Computed values

DFT-HSE06 predicts that SnMn$_{2}$F$_{6}$ (P$\bar{3}$1m) has a formation energy of -2.67 eV per atom.
DFT (LDA) gives PdCN2 (P63/mmc) (remark: doubtful: it includes the strain energy of another functional's geometry) a formation energy of 0.28 eV per atom.